Calculated properties

[rev-vdW-DF2] SiH(CH3)2 on Mo(110): net Bader charge on the adsorbate = -0.35 e, work function change on adsorption (one adsorbate per 1.12 nm²) = -0.52 eV, highest harmonic wavenumber of the adsorbate = 3031 cm-1
[rev-vdW-DF2] AlH3I adsorbed on Al-terminated Al3Ti(110) (remark: some starts fell apart, so it may be short-lived): net Bader charge on the adsorbate = -1.77 e, work function change on adsorption (one adsorbate per 1.4 nm²) = 0.19 eV, highest harmonic wavenumber of the adsorbate = 1298 cm-1
[r2SCAN+rVV10] TaF5 adsorbed on the clean, buckled-dimer Si(100)-p(2×2) surface, undissociated, 0.85 molecules/nm² (remark: partly dissociated, with a bond stretched by over 18%): net Bader charge on the adsorbate = -0.57 e, vacuum level shift on adsorption = 0.10 eV
[rev-vdW-DF2] O2 adsorbed on Ru(0001) precovered with 2.9 tmm per nm², 1.02 nm² cell, tmm: trimethylenemethane (remark: an adsorbed state may be short-lived): net Bader charge on the adsorbate = -0.99 e, work function change on adsorption = 0.33 eV, highest harmonic wavenumber of the adsorbate = 638 cm-1
[rev-vdW-DF2] CHNH2 adsorbed on Sc/Si-terminated ScSi(010) (axes c < a < b): net Bader charge on the adsorbate = -0.93 e, work function change on adsorption (one adsorbate per 1.16 nm²) = -0.16 eV, highest harmonic wavenumber of the adsorbate = 3414 cm-1
[r2SCAN+rVV10] HNMe2 adsorbed on dried amorphous SiO2, with strained, exposed Si and 1.4 free OH per nm², coverage 0.69 per nm², intact (remark: one small patch, and a learned potential made the glass; the surface is metastable, as it has a lower form): net Bader charge on the adsorbate = 0.07 e, vacuum level shift on adsorption = -1.08 eV
[rev-vdW-DF2] cyclo[CH(O)CHCHCHCH] adsorbed on Rh(111) precovered with 9.9 O per nm², 1.01 nm² of surface per periodic cell (remark: the layer rearranges into a higher form than its reference, and a lower one may exist; the search may have missed a lower arrangement of the layer): net Bader charge on the adsorbate = -0.18 e, work function change on adsorption = -1.14 eV, highest harmonic wavenumber of the adsorbate = 3127 cm-1
[rev-vdW-DF2] Al(CH3CH(CH2)CH3)F adsorbed on Al/Co-terminated CoAl(110): net Bader charge on the adsorbate = 0.24 e, work function change on adsorption (one adsorbate per 0.91 nm²) = -0.16 eV, highest harmonic wavenumber of the adsorbate = 2998 cm-1